First-principles data

Within DFT-r2SCAN, an In atom (neighbours O at 2.09, 2.13, 2.19, 2.28, 2.36 and 2.38 Å; nearest metal In at 3.10 Å; 4.92 Å from the defect) at an O vacancy (charge +1; the missing O was bonded to 1 In and 2 Ga; nearest metals Ga at 1.7 Å, In at 2.1 Å, Ga at 2.1 Å, Ga at 3.2 Å and In at 3.2 Å) in a-In-Ga-O (cation ratio In:Ga = 3:1) (remark: not checked against measurements; a learned potential made the glass; this method's Ga and In couplings were 30 to 70% too small in two measured radicals; the isotropic part lacks core polarization; this form is never the stable one in HSE06) is found to have a Fermi contact term for ¹¹⁵In of 96.0 MHz, a smallest-magnitude eigenvalue of the In-115 hyperfine matrix of 93.0 MHz, an intermediate-magnitude principal value of the ¹¹⁵In hyperfine tensor of 94.0 MHz and a ¹¹⁵In A-tensor principal value (largest by absolute value) of 101 MHz.
the gas-phase electron-impact dissociative ionization e + SiH₂(NH₂)₂ → SiH₂(NH₂)⁺ + NH₂ + 2e was studied in B2GP-PLYP-D3(BJ)//ωB97X-D3(BJ) (remark: not checked against measurements), where its thermodynamic threshold energy at 0 K equals 11.13 eV.
Within B2GP-PLYP-D3(BJ)//ωB97X-D3(BJ), dissociative electron ionisation of an isolated RuFCl₃ molecule into RuFCl₂⁺, atomic chlorine and 2 outgoing electrons (remark: not checked against measurements; a ground state's spin is unsure) is found to have a thermodynamic threshold energy at 0 K of 12.10 eV.
the gas-phase reaction MoH2Cp2 + Si(OH)(NH2)3 → MoH2(OSi(NH2)3)Cp + CpH (second reactant: a molecular model of a silanol on nitride; surface modeled: silicon nitride) was studied in transition-state theory with Eckart tunneling on PBE0-D3(BJ)//ωB97X-D3(BJ) (remark: not checked against measurements), where its log₁₀ of the rate coefficient in cm³ molecule⁻¹ s⁻¹ at 100 °C in the high-pressure limit equals -37.1, its log₁₀ of the rate coefficient in cm³ molecule⁻¹ s⁻¹ at 200 °C in the high-pressure limit equals -32.8, its log₁₀ of the rate coefficient in cm³ molecule⁻¹ s⁻¹ at 300 °C in the high-pressure limit equals -29.9 and its log₁₀ of the rate coefficient in cm³ molecule⁻¹ s⁻¹ at 400 °C in the high-pressure limit equals -27.9.
Within r2SCAN with HSE06 band edges, Sc on Ge's site in GeSi3 in P-4m2 (an ordered alloy, in the growth that favours it most, with chemical potentials relative to the elements of -1.79 eV for Sc and 0 eV for Ge) (remark: not checked against measurements) is found to have a formation energy at the VBM for charge state +1 of 3.78 eV, a formation energy at the VBM for charge state 0 of 3.96 eV, a formation energy at the VBM for charge state -1 of 4.31 eV and a defect formation energy E^f for a mid-gap Fermi level of 3.85 eV.
Within DFT-r2SCAN, HfO₂ in the polar orthorhombic Pca2_1 structure with Y replacing 3.12% and Sc replacing 3.12% of the cations, charge-balanced by vacancies on 1.56% of the O sites (stress-free, one quasi-random Hf30YScO63 cell, uniform polarization reversal with the polar and spacer layers swapping roles) (remark: the same calculation in r2SCAN+rVV10 missed its lab check; another path to the same state is lower; real films switch at far lower fields) is found to have an intrinsic coercive field from the maximum slope of the switching path, forward of 16.9 MV/cm and an intrinsic coercive field from the maximum slope of the switching path, backward of 12.0 MV/cm.
the lithium–argon neutral-atom pair in isolation (lowest electronic state found, head-on collision, by centre-of-mass energy) was studied in scalar-relativistic PBE0 (remark: not checked against measurements), where its r_min at 1 eV equals 1.819 Å, its r_min at 3 eV equals 1.540 Å, its r_min at 10 eV equals 1.244 Å, its r_min at 30 eV equals 0.959 Å, its r_min at 100 eV equals 0.624 Å and its r_min at 300 eV equals 0.4127 Å.
the gas-phase ion-pair formation e⁻ + HfF(OH)3 → Hf(OH)3⁺ + F⁻ + e⁻ was studied in ωB97M-V//ωB97X-D3(BJ) (remark: not checked against measurements), where its thermodynamic threshold energy at 0 K equals 9.99 eV.
Within optB86b-vdW, a 4-layer stack of MoSi2N4 in AbBcBbA BcCaCcB CaAbAaC AbBcBbA stacking (sites lettered from the bottom, anions in capitals) (remark: not checked against measurements) is found to have a perpendicular separation of neighbouring atomic planes across the gap between layers 1 and 2 from the bottom of 2.986 Å, a perpendicular separation of neighbouring atomic planes across the gap between layers 2 and 3 from the bottom of 2.984 Å and a perpendicular separation of neighbouring atomic planes across the gap between layers 3 and 4 from the bottom of 2.986 Å.
Within scalar-relativistic r2SCAN, the aluminum–silicon neutral-atom pair in isolation (lowest electronic state found, head-on collision, by centre-of-mass energy) (remark: not checked against measurements) is found to have a r_min at 1000 eV of 0.3786 Å and a r_min at 3000 eV of 0.2321 Å.
monoclinic Hf₀.₅Zr₀.₅O₂ (P21/c) alloyed with Ce at 6.25% of the metal sites (clamped to the polar phase's (001) plane at +1% biaxial strain, in its own lowest orientation, one quasi-random Hf15Zr15Ce2O64 cell) was studied in DFT (LDA) (remark: not checked against measurements), where its film energy relative to the polar orthorhombic phase (Pca2_1) film equals -30.2 meV per formula unit.
Within DFT-r2SCAN, Zr incorporated on the Mg sublattice in rock-salt MgO (charge +2) is found to have a Zr off-site displacement Δr of 0.00 Å.
a free-standing (001) film of 6 cation layers cut from polar orthorhombic (Pca21) HfO2 (polar axis c, with 1 × (O replaced by N on the positive face and H⁺ added on the negative face) per 26 Å² cell) was studied in r2SCAN on r2SCAN+rVV10 geometries (remark: not checked against measurements), where its surface formation energy (mean of both faces, relative to the crystal and free NH3 and H2O at 0 K) equals 2.5 J/m^2, its total energy referenced to the monoclinic (P21/c) bulk crystal and isolated NH₃ and H₂O at T = 0 K equals 752.3 meV per cation and its ΔE_bulk of the parent phase relative to the m-phase (P21/c) equals 61.7 meV per cation.
Within r2SCAN on r2SCAN+rVV10 geometries, an I atom (bonded to Ga; one of 3 alike) of gaseous gallium triiodide (GaI3) (isolated molecule) is found to have a net Bader charge of the iodine atom in the ground state of -0.33 e and a Q_Bader of I (final state, incl. core-hole charge) of 0.25 e.
Within DFT-r2SCAN, an O atom (bonded to 1 In, 1 Ga and 1 Zn at 1.81 to 2.10 Å) (the lower in coupling of 2 such) in low-density amorphous InGaZnO₄ (5.53 g/cm³) (defect-free, quenched sample 1) (remark: such values missed their lab check; a learned potential made the glass) is found to have a ¹⁷O quadrupole coupling constant (C_Q) of 4.37 MHz and an electric-field-gradient (EFG) asymmetry η of 0.85.
the gas-phase fragmentation [W(CO)₃(N₂)]⁺ → [W(CO)₂(N₂)]⁺ + CO was studied in ωB97M-V//ωB97X-D3(BJ) (remark: not checked against measurements; far from the other functionals), where its energy of dissociation at 0 K equals 1.95 eV.
The reaction SiH2* → Si* + H2(g) (elimination from an adsorbed fragment; the group's H leaves with one of its own H atoms) bridging the two atoms of one dimer (Si and Si) on otherwise H-passivated Si(001)-2×1 surface (2.36 nm² cell) was studied in HSE06-D3(BJ)//r2SCAN+rVV10 (remark: not checked against measurements; a higher saddle may lie on the way), where its forward reaction barrier, Ea,fwd equals 1.94 eV and its reverse barrier from an intermediate equals 1.30 eV.
Within RPBE, grain boundary diffusion of S along the Σ5 (210)[001] symmetric tilt grain boundary in fcc Cu (remark: the same calculation in r2SCAN missed its lab check) is found to have an Em of the substitutional S–Cu vacancy pair along [001] of 0.38 eV, an Em of the substitutional S–Cu vacancy pair along [12̄0] of 0.78 eV, a S interstitial(cy) migration barrier along [001] of 0.36 eV and a S interstitial(cy) migration barrier along [12̄0] of 0.79 eV.
Within DFT-r2SCAN, interstitial Cl in amorphous In-Ga oxide (In:Ga = 1:5) (charge -1, as a chloride ion, with Cl bonded to In at 2.55 Å, Ga at 2.65 Å) (remark: a learned potential made the glass) is found to have a largest harmonic vibrational wavenumber with only the defect atoms free to move of 258 cm⁻¹ and a net atomic charge of that Cl from Bader analysis of -0.69 e.
Interstitial Cr in α-GeTe in R3m (with the pure elements as reservoirs) was studied in r2SCAN+rVV10 with HSE06 band edges (remark: a lower state may be missing; not checked against measurements), where its defect formation energy E^f for a mid-gap Fermi level equals 1.14 eV and its thermodynamically stable charge state at EF = E_VBM + Eg/2 equals 1 e.
Within r2SCAN+rVV10, cluster of 6 Sb atoms on W(110) (lowest flat-lying form) is found to have a minimum Sb–Sb distance within the cluster of 3.32 Å, a minimum distance to surface W atoms of 2.68 Å, a sum of the Bader charges of the cluster atoms of -1.35 e, a μ_spin(cluster), Hirshfeld of 0.0 μ_B and a cluster/support interaction energy with the isolated cluster kept at its adsorbed geometry (positive for attraction) of 23.42 eV.
Within scalar-relativistic PBE0, the potassium–ruthenium neutral-atom pair in isolation (lowest electronic state found, relative to the separate atoms) (remark: not checked against measurements) is found to have an energy relative to the separated atoms at R = 2 Å of 1.015 eV, an energy relative to the separated atoms at R = 2.2 Å of 0.266 eV, an energy relative to the separated atoms at R = 2.4 Å of -0.289 eV and an energy relative to the separated atoms at R = 2.6 Å of -0.675 eV.
Ca-doped tetragonal (P42/nmc) HfO₂ with Ca on 3.12% of cation sites and compensating vacancies on 1.56% of O sites (clamped to the polar phase's (001) plane at -1% biaxial strain, in its own lowest orientation, one quasi-random Hf31CaO63 cell) was studied in DFT (LDA) (remark: the same calculation in r2SCAN+rVV10 missed its lab check; linear only in small fields; functionals disagree widely), where its average low-frequency dielectric constant at constant strain equals 50.3, its clamped static out-of-plane κ for a fourfold axis lying in the film plane equals 70.3, its lowest eigenvalue of the clamped static dielectric tensor equals 19.4, its intermediate principal static dielectric constant (strain-clamped) equals 59.8 and its largest principal static relative permittivity ε^S equals 71.7.
Within rev-vdW-DF2//r2SCAN+rVV10, octafluorocyclobutane adsorbed on a free monolayer of h-BN (coverage 0.74 per nm², intact) (remark: not checked against measurements) is found to have an adsorption energy (negative if bound) of -0.27 eV.